Calculated properties

* zincblende GaAs (F-43m): r²SCAN theoretical max. energy gap near E_F 0.962 eV, theoretical gap between the highest occupied and lowest unoccupied levels 0.962 eV; vs lab value: band gap = 1.42 eV (sphalerite, 298 K)
* GeSiN2O (Cc), substitutional gallium impurity at the silicon site, x_Ga = 25%: PBE0 theoretical max. energy gap near E_F 3.756 eV, theoretical gap between the highest occupied and lowest unoccupied levels 0.000 eV, total spin magnetic moment of the cell 1 μB, largest local magnetic moment (spin contribution) 0.220 μB